Calculated properties

ordered Sn0.125Ge0.125Si0.75 (C2), C2 ordered phase
functional: DFT-r2SCAN
ΔE relative to the I-4 configuration: -1.864 meV per atom

NbZnAgO4 (C2), C2 ordered phase
functional: DFT-PBEsol
ΔE relative to the I-4 configuration: -8.172 meV per atom

Al2AgCuTe4 (Ama2)
functional: DFT (LDA)
remark: doubtful: it includes the strain energy of another functional's geometry
ΔE relative to the I-4 configuration: 57.65 meV per atom

ZnBeGe2N4 (I-42m)
functional: LAK
remark: doubtful: it includes the strain energy of another functional's geometry
ΔE relative to the I-4 configuration: -5.490 meV per atom

Ag2BeSiS4 (C2), C2 ordered phase
functional: DFT-r2SCAN
ΔE relative to the I-4 configuration: 97.03 meV per atom

ReRb2CsO4 (I-42m)
functional: DFT-r2SCAN
ΔE relative to the I-4 configuration: -9.487 meV per atom

stannite Cu2ZnGeS4 (I-42m)
functional: RPA@r²SCAN
remark: doubtful: it includes the strain energy of another functional's geometry
ΔE relative to the I-4 configuration: 3.477 meV per atom

Cu2BeGeS4 (Ama2)
functional: r²SCAN+D3(BJ)
remark: doubtful: it includes the strain energy of another functional's geometry
ΔE relative to the I-4 configuration: 33.01 meV per atom

Ga2AuAgSe4 (Aem2)
functional: optPBE-vdW
remark: doubtful: it includes the strain energy of another functional's geometry
ΔE relative to the I-4 configuration: 34.26 meV per atom

CdSnZn2Te4 (Fmm2)
functional: DFT-r2SCAN
remark: doubtful: it includes the strain energy of another functional's geometry
ΔE relative to the I-4 configuration: 15.95 meV per atom

SnHg2SiAs4 (Ama2)
functional: DFT-r2SCAN
remark: doubtful: it includes the strain energy of another functional's geometry
ΔE relative to the I-4 configuration: 95.88 meV per atom

HgZn2MgSe4 (Aem2)
functional: HSE03
remark: doubtful: it includes the strain energy of another functional's geometry
ΔE relative to the I-4 configuration: 0.600 meV per atom

AlCu2BS4 (Fmm2)
functional: RPA@r²SCAN
ΔE relative to the I-4 configuration: 39.95 meV per atom

Zn4SeSTe2 (Ama2)
functional: r²SCANh
remark: doubtful: it includes the strain energy of another functional's geometry
ΔE relative to the I-4 configuration: 7.996 meV per atom

CuAg2PS4 (Aem2)
functional: DFT-PBEsol
ΔE relative to the I-4 configuration: 1.698 meV per atom
harmonic mean of the directional hole effective masses: 0.853 m0

AlScAgLiSe4 (Aem2)
functional: DFT-HSE06
ΔE relative to the I-4 configuration: 56.97 meV per atom

SnCd2GeP4 (Fmm2)
functional: PET-OMat-S+D3(BJ) (machine-learned potential)
ΔE relative to the I-4 configuration: 34.70 meV per atom

Ag2MgGeSe4 (Fmm2)
functional: r²SCAN+rVV10
remark: doubtful: it includes the strain energy of another functional's geometry
ΔE relative to the I-4 configuration: 19.80 meV per atom

Sn2ZnMgAs4 (Aem2)
functional: WC
remark: doubtful: it includes the strain energy of another functional's geometry
ΔE relative to the I-4 configuration: 21.82 meV per atom

Y2MgSe4 (Ama2)
functional: PET-MAD-S 1.6+D3(BJ) (machine-learned potential)
ΔE relative to the I-4 configuration: 16.33 meV per atom

Ag2MnGaSe4 (Fmm2)
functional: TM
remark: doubtful: it includes the strain energy of another functional's geometry
ΔE relative to the I-4 configuration: 12.77 meV per atom

ZnCu2GeTe4 (Fmm2)
functional: DFT-PBEsol
ΔE relative to the I-4 configuration: 1.856 meV per atom

NaBaAgHfS4 (P-42c)
functional: SCAN
remark: doubtful: it includes the strain energy of another functional's geometry
ΔE relative to the I-4 configuration: 6.122 meV per atom

PbSnBeMgP4 (Ama2)
functional: r²SCANh
remark: doubtful: it includes the strain energy of another functional's geometry
ΔE relative to the I-4 configuration: 34.26 meV per atom